According to PBE, Mg3ZnO4 in Cmmm has a total energy with respect to the Pmmm structure of -0.09 meV/atom.

At the WC level, gamma′-Cu3Al (remark: doubtful: it includes the strain energy of another functional's geometry) shows a total energy with respect to the Pmmm structure of -52.40 meV/atom.

According to MACE-MPA-0 (machine-learned potential), CsPbI2Br perovskite in P4/mmm, #123 has a total energy with respect to the Pmmm structure of -28.51 meV/atom.